Formula & Symmetry & expt. & Theory & Remark & Result \\
\hline
γ-TiAl & P4/mmm & - & r²SCAN+rVV10 & the magnetic order is undecided & max. atomic moment 0.31 μB; saturation magnetization 0.00 T; magnitude of the spin polarization at the Fermi level 0.00 %; magnetic energy difference ΔE = E_other − EFM (lowest-energy other order) -0.7 meV per magnetic atom \\
CaNi3 & R-3m & - & r2SCAN & the magnetic order is undecided & max. atomic moment 0.51 μB; saturation magnetization 0.22 T; magnitude of the spin polarization at the Fermi level 53 %; magnetic energy difference ΔE = E_other − EFM (lowest-energy other order) 3 meV per magnetic atom \\
Fe3Pd4 & I4/mmm & - & r2SCAN & - & max. atomic moment 3.30 μB; saturation magnetization 1.30 T; magnitude of the spin polarization at the Fermi level 59 %; magnetic energy difference ΔE = E_other − EFM (lowest-energy other order) 9 meV per magnetic atom \\
Sr2TaMoO6 & I4/m & - & r²SCAN+rVV10 & - & max. atomic moment 1.47 μB; saturation magnetization 0.00 T; magnetic energy difference ΔE = E_other − EFM (lowest-energy other order) -120 meV per magnetic atom \\
LaRh2Al3 & P6/mmm & - & r2SCAN & the magnetic order is undecided & max. atomic moment 0.11 μB; saturation magnetization 0.06 T; magnitude of the spin polarization at the Fermi level 31 % \\
LiFeSnO4 & Imma & - & HSE06 & - & max. atomic moment 4.06 μB; saturation magnetization 0.00 T; magnetic energy difference ΔE = E_other − EFM (lowest-energy other order) -5 meV per magnetic atom \\
LaMo2O6 & P-31m & - & r2SCAN & the magnetic order is undecided & max. atomic moment 0.88 μB; saturation magnetization 0.28 T; magnitude of the spin polarization at the Fermi level 100 %; magnetic energy difference ΔE = E_other − EFM (lowest-energy other order) 3 meV per magnetic atom \\
A15 Ti3Ir & - & - & r²SCAN+rVV10 & - & max. atomic moment 0.33 μB; saturation magnetization 0.06 T; magnitude of the spin polarization at the Fermi level 1 %; magnetic energy difference ΔE = E_other − EFM (lowest-energy other order) -4 meV per magnetic atom \\
RbRuS2 & C2/c & - & r2SCAN & - & max. atomic moment 0.79 μB; saturation magnetization 0.00 T; magnetic energy difference ΔE = E_other − EFM (lowest-energy other order) -24 meV per magnetic atom \\
NiSO4 & Cmcm & ordered moment 2.1 μB (CrVO4 type, for Ni, neutron diffraction) & r²SCAN+rVV10 & - & max. atomic moment 1.68 μB; saturation magnetization 0.00 T; magnetic energy difference ΔE = E_other − EFM (lowest-energy other order) -17 meV per magnetic atom \\
NiSi35C36 & P3m1 & - & r2SCAN & the magnetic order is undecided & max. atomic moment 1.07 μB; saturation magnetization 0.03 T; magnitude of the spin polarization at the Fermi level 100 %; magnetic energy difference ΔE = E_other − EFM (lowest-energy other order) 0.0 meV per magnetic atom \\
Au3In20TiSe32 & Fmm2 & - & r²SCAN+rVV10 & the magnetic order is undecided & max. atomic moment 1.32 μB; saturation magnetization 0.00 T; magnitude of the spin polarization at the Fermi level 0.00 %; magnetic energy difference ΔE = E_other − EFM (lowest-energy other order) -2 meV per magnetic atom \\